DFT results

| compound | symmetry | case | functional | density of states within about 0.4 eV of the Fermi level [states/eV per atom] |
|---|---|---|---|---|
| HfZr2TiN4 | P4mm | W(Zr) defect (site 1 of 2), 1 in 8 | DFT-r2SCAN | 0.360 |
| Ba4Pd4LiAg3Zn4 | R3m | - | MGGAC | 0.440 |
| C14 TiCr2 | P63/mmc | - | DFT-PBEsol | 0.753 |
| ScIr2Ga4 | R-3m | - | vdW-DF2 | 0.469 |